DFT results

- Hf(HI)NI3 adsorbed on Hf/N-terminated HfN(100): rev-vdW-DF2 (remark: this method missed its lab check) formation energy (against Hf(s), HI(g), NH3(g) and H2(g)) -8.71 eV